DFT results

GaAg9S6 in #1; DFT (r2SCAN); volume: 20 Å³/atom
Ga2Co3Fe in #164, (10-11)-oriented surface, top layer 0.5 Co (out of 3 Co), then half a layer of Ga, 2.5 Co (out of 3 Co) and Fe2Ga; DFT (r2SCAN); outer atoms move out from slab middle (Co): -0.31 Å
ThCr2Si2-type Zn2BaP2, (101)-oriented surface, top layer half a layer of Ba, then Zn; DFT (r2SCAN); outer atoms move out from slab middle (Ba): -0.37 Å
Ca2VO4Cl in Pbcm, Ca vacancy, site 4d at 0.36 0.53 0.25; r2SCAN with HSE06 band edges; zero phonon line (electron capture at charge -1): 2.97 eV; relaxation energy (electron capture at charge -1): 1.48 eV; mean phonon energy (electron capture at charge -1): 33 meV; lower bound on the Huang Rhys factor (electron capture at charge -1): 44.9; classical barrier to nonradiative capture (electron capture at charge -1): 0.38 eV; emission peak if radiative (electron capture at charge -1): 1.49 eV
Sc2Te3 in #70, antimony-for-tellurium substitution (SbTe), Wyckoff position 32h (0.12, 0.37, 0.54); r2SCAN+rVV10 with HSE06 band edges; transition level above valence band (0/-1): 0.01 eV; transition level below conduction band (0/-1): 0.59 eV
MnGeSe4 in #10; r2SCAN+rVV10; exfoliation energy: 18.6 meV/Å²; exfoliation energy: 69 meV/atom; exfoliation energy from a better stacking: 20.2 meV/Å²; layer states at Fermi level: 0.18 per eV per atom; layer work function: 5.75 eV
P2Se3 in #14; r2SCAN+rVV10; exfoliation energy: 17.7 meV/Å²; exfoliation energy: 90 meV/atom; layer ionisation energy: 5.80 eV; layer electron affinity: 3.55 eV
monoclinic AlNbO4 in C2/m, interstitial H, in the growth that favours it most; r2SCAN with HSE06 band edges; formation energy with Fermi level in mid gap: -0.26 eV